First-principles data

Formula; Space group; System; Theory; Remark; Result
antipolar orthorhombic (Pbca) HfO2; -; clamped to the polar phase's (101) plane at 0% biaxial strain, in its own lowest orientation; r2SCAN+rVV10; not checked against measurements; calculated bandgap 4.87 eV
polar orthorhombic (Pca21) ZrO2 with In on 3.12% of the cation sites and Ta on 3.12% of the cation sites; -; stress-free, one quasi-random Zr30InTaO64 cell; HSE06 on r2SCAN+rVV10 geometries; not checked against measurements; calculated bandgap (counting any defect levels) 5.25 eV
layered hexagonal Al₀.₆₇Sc₀.₃₃N co-doped with 4.17 cat% Ca and 4.17 cat% Si, held flat; -; zero pressure, one Al₂₈Sc₁₆Si₂Ca₂N₄₈ SQS; PBEsol; the same calculation in HSE06 missed its lab check; calculated bandgap (counting any defect levels) 1.52 eV
bulk PbTiO₃ crystal with tetragonal P4mm symmetry; -; at -1% biaxial strain in its (001) plane; RPBE on r2SCAN+rVV10 geometries; not checked against measurements; calculated bandgap 1.80 eV
ZrO₂ in the monoclinic P21/c phase with Ge on 6.25% of cation sites, the dopants occupying adjacent cation planes in turn, planes perpendicular to the polar-phase b axis; -; Zr₃₀Ge₂O₆₄ supercell, cell shape and volume relaxed to zero stress; HSE06; not checked against measurements; calculated bandgap (counting any defect levels) 5.34 eV
polar Pca2₁ phase of ZrO₂ with 3.12 cat.% Ba and compensating vacancies on 1.56% of O sites; -; -1% biaxial strain relative to the polar phase's (001) plane, lowest-energy orientation for this phase, one Zr₃₁BaO₆₃ SQS cell; HSE06 on r2SCAN+rVV10 geometries; not checked against measurements; calculated bandgap (counting any defect levels) 5.34 eV
polar orthorhombic (Pca21) Hf₀.₅Zr₀.₅O₂ with Ce on 6.25% of the cation sites; -; (001)-oriented film at -2% epitaxial strain, biaxial, one Hf₁₅Zr₁₅Ce₂O₆₄ special quasirandom structure, uniform switching through the t-phase; HSE06 on r2SCAN+rVV10 geometries; -; calculated bandgap (at the transition state) 4.22 eV
(Sb, N) co-doped anatase TiO₂ (1 Sb_Ti + 1 N_O in 8 f.u.); -; most stable ordering identified (Cm), optimized at zero stress; DD-PBE0 on r2SCAN+rVV10 geometries; not checked against measurements; calculated bandgap 2.77 eV
Er-doped wurtzite GaN with Er on 41.7% of cation sites; -; zero pressure, one Ga₂₈Er₂₀N₄₈ SQS; HSE06 on r2SCAN+rVV10 geometries; "this method missed its lab check; 4f levels left out"; calculated bandgap (counting any defect levels) 2.99 eV
SnS-type GeS monolayer; -; biaxial strain ε = -2%, relaxation started from a polar configuration; LDA; not checked against measurements; calculated bandgap 0.83 eV
polar Pca2₁ phase of HfO₂ with 12.5 cat.% Sc and compensating vacancies on 3.12% of O sites; -; (111) growth plane, 0% biaxial strain, disorder represented by a single quasi-random Hf₂₈Sc₄O₆₂ supercell; LDA; not checked against measurements; calculated bandgap (counting any defect levels) 3.79 eV
rutile-phase TiO₂; -; P21/c structure, (101) layer retaining 50% of its full misfit strain on RuO₂; DD-PBE0 on r2SCAN+rVV10 geometries; not checked against measurements; calculated bandgap 3.02 eV
RP-type layered perovskite Sr₄Ti₃O₁₀; -; (001) film at -0.5% biaxial strain, space group Cmce; r2SCAN+rVV10; not checked against measurements; calculated bandgap 2.32 eV
BaTiO₃ perovskite (2 Y_Ba + 1 Ba vacancy per 8 f.u.); -; most stable of the configurations tested, unstressed P4mm structure; DD-PBE0 on r2SCAN+rVV10 geometries; "not checked against measurements; functionals give different forms of the perovskite cell"; calculated bandgap 3.59 eV
polar Pca2₁ phase of ZrO₂ with 6.25 cat.% B and compensating vacancies on 1.56% of O sites; -; zero pressure, one Zr₃₀B₂O₆₃ SQS; HSE06; not checked against measurements; calculated bandgap (counting any defect levels) 5.31 eV
wurtzite Ga0.75Sc0.25N with In on 4.17% of the cation sites; -; stress-free, one quasi-random Ga34Sc12In2N48 cell, uniform polarization reversal through the layered hexagonal structure; HSE06 on r2SCAN+rVV10 geometries; -; calculated bandgap (at the transition state) 2.70 eV
(Ca, Nb) co-doped monoclinic Hf₀.₅Zr₀.₅O₂ (P21/c) with 6.25% Ca and 12.5% Nb on the cation sites; -; zero pressure, one Hf₁₃Zr₁₃Nb₄Ca₂O₆₄ SQS; HSE06 on r2SCAN+rVV10 geometries; not checked against measurements; calculated bandgap (counting any defect levels) 4.57 eV
rhombohedral lead zirconate; R3c, #161; -; DD-PBE0 on r2SCAN+rVV10 geometries; -; calculated bandgap 4.16 eV
polar orthorhombic (Pca21) Hf0.5Zr0.5O2 with N on 1.56% of the anion sites and F on 1.56% of the anion sites; -; zero pressure, one Hf₁₆Zr₁₆O₆₂NF SQS; HSE06; not checked against measurements; calculated bandgap (counting any defect levels) 5.39 eV
wurtzite GaN with Zn on 16.7% of the cation sites and Hf on 16.7% of the cation sites; -; (0001) film at -2% biaxial strain, one quasi-random Ga32Zn8Hf8N48 cell; PBEsol; the same calculation in HSE06 missed its lab check; calculated bandgap (counting any defect levels) 1.28 eV
La-doped wurtzite Al₀.₆₇Sc₀.₃₃N with La on 16.7% of cation sites; -; (0001) thin film, -3% epitaxial strain, one Al₂₄Sc₁₆La₈N₄₈ SQS supercell, lowest unconstrained path found for ferroelectric switching of 48 f.u.; HSE06 on r2SCAN+rVV10 geometries; -; calculated bandgap (at the transition state) 3.41 eV
W-doped polar orthorhombic (Pca2_1) Hf₀.₅Zr₀.₅O₂ with W on 12.5% of the cation sites and compensating vacancies on 6.25% of the cation sites; -; zero pressure, one Zr₁₄Hf₁₂W₄O₆₄ SQS; HSE06; "not checked against measurements; the polar phase is strongly distorted"; calculated bandgap (counting any defect levels) 4.09 eV
Sc:Hf₀.₅Zr₀.₅O₂, tetragonal P42/nmc, 6.25% cation-site substitution with 1.56% compensating and 1.56% additional uncompensated O-site vacancies; -; zero pressure, one Hf₁₅Zr₁₅Sc₂O₆₂ SQS; HSE06 on r2SCAN+rVV10 geometries; not checked against measurements; calculated bandgap (counting any defect levels) 2.17 eV
layered hexagonal AlN co-doped with 16.7 cat% Mg and 8.33 cat% Ta, held flat; -; pinned to the wurtzite polymorph's (0001) surface mesh, biaxial in-plane strain of -2%, cation disorder from a single Al₃₆Mg₈Ta₄N₄₈ SQS; r2SCAN+rVV10; the same calculation in HSE06 missed its lab check; calculated bandgap (counting any defect levels) 0.78 eV
wurtzite AlN with In on 33.3% of the cation sites; -; (0001) film at -2% biaxial strain, one quasi-random Al32In16N48 cell; HSE06 on r2SCAN+rVV10 geometries; this method missed its lab check; calculated bandgap (counting any defect levels) 3.25 eV
Ge-doped t-ZrO₂ (P42/nmc) at 12.5% of cation sites, with dopants filling successive neighbouring cation planes perpendicular to the polar-phase b axis; -; Zr₂₈Ge₄O₆₄ supercell, cell shape and volume relaxed to zero stress; LDA; not checked against measurements; calculated bandgap (counting any defect levels) 3.94 eV
lutetium and tantalum co-doped tetragonal-phase Hf₀.₅Zr₀.₅O₂ (P42/nmc), at 6.25% and 6.25% of cation sites, respectively; -; zero pressure, one Hf₁₄Zr₁₄Lu₂Ta₂O₆₄ SQS; HSE06; "not checked against measurements; the tetragonal cell is distorted, and is tetragonal only on average"; calculated bandgap (counting any defect levels) 5.70 eV
rutile TiO2 with 1 Ca for Ti and 2 F for O in 8 formula units; -; lowest arrangement found, stress-free, space group P1; DD-PBE0 on r2SCAN+rVV10 geometries; not checked against measurements; calculated bandgap 3.69 eV
tetragonal (P42/nmc) HfO2 with N on 3.12% of the anion sites and F on 3.12% of the anion sites; -; stress-free, Hf32O60N2F2 cell; LDA; "not checked against measurements; the tetragonal cell is distorted, and is tetragonal only on average"; calculated bandgap (counting any defect levels) 3.94 eV
polar Pca2₁ phase of ZrO₂ with 12.5 cat.% Fe and compensating vacancies on 3.12% of O sites; -; zero stress, single Zr₂₈Fe₄O₆₂ SQS, homogeneous polarization switching via Pbcm, O ions crossing the cation planes; HSE06 on r2SCAN+rVV10 geometries; "includes an atom's hop to another site; an electronic state is unsure"; calculated bandgap (at the transition state) 3.57 eV
wurtzite AlN:In with 16.7% cation substitution and In columns running along the c axis; -; mechanically free, Al₄₀In₈N₄₈ cell, homogeneous polarity inversion along the layered hexagonal pathway; HSE06 on r2SCAN+rVV10 geometries; -; calculated bandgap (at the transition state) 3.34 eV
wurtzite GaN co-doped with Mg (16.7% of cation sites) and Nb (8.33% of cation sites); -; zero pressure, one Ga₃₆Mg₈Nb₄N₄₈ SQS; HSE06 on r2SCAN+rVV10 geometries; this method missed its lab check; calculated bandgap (counting any defect levels) 2.72 eV